First-principles data

## methylated amorphous SiO₂ with 2.8 Si-CH₃/nm² and 1.4 OH/nm² (model of SiOCH), reaction [C4H9O3P]H* + Hf(NMe2)4 → [C4H9O3P]Hf(NMe2)3* + HNMe2 (Hf(NMe2)4 = tetrakis(dimethylamido)hafnium) at a full inhibitor layer of butylphosphonic acid (bound by BuPO3H2 + OH* → PC4H10O3* + H2O; 0.7 per nm²), slab cell with a surface area of 1.45 nm²
rev-vdW-DF2//r2SCAN+rVV10 results
remark: not checked against measurements; from a constrained structure, not a true saddle; one patch of a glass that a learned potential made; the slab may have a lower form
saddle-point energy relative to the isolated reactants: -0.91 eV

## a-Si₃N₄ with an areal density of 4.3 per nm² for NH₂ and 4.3 per nm² for NH, reaction [C11H19O2]* + HfCl4 → Cl* + [C11H19O2]HfCl3 at a full inhibitor layer of 2,2,6,6-tetramethyl-3,5-heptanedione (enol) (bound by Hthd + NH2* → C11H19O2* + NH3; 1.7 per nm²), slab cell with a surface area of 1.16 nm²
optB88-vdW//r2SCAN+rVV10 results
remark: not checked against measurements; from a constrained structure, not a true saddle; its edge-sharing tetrahedra may be unusually reactive; one patch of a glass that a learned potential made; the slab has a lower form
saddle-point energy relative to the isolated reactants: 2.76 eV
activation barrier from the adsorbed state: 3.32 eV

## bare Ru(0001), reaction [C5H6O2]H* + Ru(EtCp)(NC4H4) → [C5H6O2]Ru(NC4H4)* + EtCpH (Ru(EtCp)(NC4H4) = (ethylcyclopentadienyl)(pyrrolyl)ruthenium) at a full inhibitor layer of acetylacetone (enol) (bound by Hacac → C5H7O2* + ½ H2; 2.5 per nm²), 1.57 nm² cell
rev-vdW-DF2//r2SCAN+rVV10 results
remark: not checked against measurements; from a constrained structure, not a true saddle
saddle-point energy relative to the isolated reactants: 3.07 eV
activation barrier from the adsorbed state: 3.90 eV

## amorphous Al2O3 with 7.2 OH per nm², reaction Mo(CO)6 → Mo(CO)5* + CO at a full inhibitor layer of pivalic acid (bound by tBuCOOH + OH* → C5H9O2* + H2O; 3.6 per nm²), less one molecule per cell,, 1.11 nm² cell
ωB97M-V//r2SCAN+rVV10 results
remark: not checked against measurements; one patch of a glass that a learned potential made; the slab has a lower form
saddle-point energy relative to the isolated reactants: 1.10 eV
activation barrier from the adsorbed state: 1.66 eV
ΔE_rxn (separated reactants → adsorbed products): 1.03 eV
reaction energy including product desorption, relative to the separated reactants: 0.89 eV